Li8S3O in Pm-3m, +2.25% (001) biaxial strain | DFT (PBE) | average electron effective mass: 0.46 m₀